| Formula | Space group | System | Theory | Result |
|---|---|---|---|---|
| Sr0.5Ca0.5Ta2O6 | Pnma | random alloy | hybrid DFT (HSE06) | separation between the VBM and the conduction-band edge close to wave vector (0, 0.25, 0) 5.26 eV |
| Ba0.35Ca0.65WO4 | C2/c | random alloy | hybrid DFT (HSE06) | Eg to the CB edge at the BZ-boundary k-point (0, 0, 1) 6.01 eV; separation between the VBM and the conduction-band edge close to wave vector (0.4, 0.37, 1) 6.08 eV; separation between the VBM and the conduction-band edge close to wave vector (0.3, 0.06, 1) 6.16 eV |
| Cd0.9Mg0.1CN2 | R-3m | random alloy | hybrid DFT (HSE06) | separation between the VBM and the conduction-band edge close to wave vector (0.46, 0, 0.84) 3.86 eV |
| MoO0.143Se1.857 | No. 160 | chemically disordered alloy | hybrid DFT (HSE06) | separation between the VBM and the conduction-band edge close to wave vector (0.33, 0.33, 0.25) 1.50 eV |
| WS1.25Se0.75 | P63/mmc | random alloy | hybrid DFT (HSE06) | band gap from the valence band maximum to the conduction band edge at K 1.70 eV |
| Mo0.5W0.5S2 | No. 194 | chemically disordered alloy | hybrid DFT (HSE06) | band gap from the valence band maximum to the conduction band edge at K 1.56 eV |
| Bi2Te2.667Se0.333 | No. 166 | chemically disordered alloy | hybrid DFT (HSE06) | Eg to the CB edge at the BZ-boundary k-point (0, 0, 1.5) 1.09 eV; Eg to the CB edge at the BZ-boundary k-point (0.5, 0, 0.5) 1.17 eV |
| ZnSiAs0.5P1.5 | I-42d | random alloy | hybrid DFT (HSE06) | separation between the VBM and the conduction-band edge close to wave vector (0.07, 0, 1) 2.07 eV |
| SrMg2Sb0.476As1.524 | No. 164 | chemically disordered alloy | hybrid DFT (HSE06) | separation between the VBM and the conduction-band edge close to wave vector (0, 0.42, 0.38) 2.01 eV |
| CuAl0.875Ga0.125S2 | I-42d | random alloy | hybrid DFT (HSE06) | Eg to the CB edge at the BZ-boundary k-point (0, 0, 1) 3.27 eV |
| Cu2HgSnTe2S2 | I-42m | random alloy | hybrid DFT (HSE06) | Eg to the CB edge at the BZ-boundary k-point (0.5, 0.5, 0) 0.80 eV |
| YTa0.25Nb0.75O4 | No. 15 | chemically disordered alloy | hybrid DFT (HSE06) | separation between the VBM and the conduction-band edge close to wave vector (0, 0.85, 0) 5.31 eV; separation between the VBM and the conduction-band edge close to wave vector (0.01, 0.11, 0.35) 5.31 eV; separation between the VBM and the conduction-band edge close to wave vector (0.77, 0, −0.37) 5.50 eV; separation between the VBM and the conduction-band edge close to wave vector (0.21, 1, −0.29) 5.62 eV |